Computed values

According to r²SCAN with HSE06 band edges, Cu replacing Si in tetragonal hafnium silicate (HfSiO4) in #141 (growth conditions chosen to minimise the dopant's formation energy, chemical potentials of -0.47 eV (Cu) and -7.1 eV (Si) referenced to the elements) (remark: an unsure finite-size correction; not checked against measurements) has a formation energy with Fermi level at valence band top (charge -3) of 14.03 eV.

At the r²SCAN level, cubic niobium nitride (NbN) in #225 (under [100] uniaxial compressive stress) (remark: in r2SCAN the structure is unstable, or nearly so, even before it's strained) shows a transverse strain (along [010], at 27% compressive strain) of 22.2 % and a transverse strain (along [010], at 28% compressive strain) of 23.8 %.

At the r²SCAN level, a Zn atom (bonded to 5 O; 2.86 Å from the defect) at interstitial H (charge +1; as a hydroxyl; nearest metals Ga at 2.5 Å, Zn at 2.6 Å, Zn at 2.9 Å, Zn at 2.9 Å and Zn at 3.0 Å) in gallium zinc oxide (amorphous, 1 Ga per 5 Zn) (remark: not checked against measurements; a learned potential made the glass; without the cell's charged background, about 0.2 eV higher per unit of positive charge; with the core hole its sign may differ) shows an initial-state Zn 1s binding-energy shift (relative to its element's mean in the defect-free film) of 0.44 eV and an initial-state Zn 1s binding-energy shift (relative to the same atom without the defect) of 0.27 eV.

According to harmonic transition-state theory on optB88-vdW//rev-vdW-DF2, the SiHCl3* → SiCl3* + H* step on Si-terminated Mo3Si(110) at a PF3 precoverage of 3.7 nm⁻² (1.35 nm² surface supercell) (remark: the same calculation in rev-vdW-DF2 missed its lab check on clean surfaces' barriers; may be too fast, as any rise to the separated fragments isn't counted) has a log10 of the forward rate constant in s⁻¹ (200 °C) of 6.8, a log10 of the forward rate constant in s⁻¹ (300 °C) of 7.7 and a log10 of the forward rate constant in s⁻¹ (400 °C) of 8.3.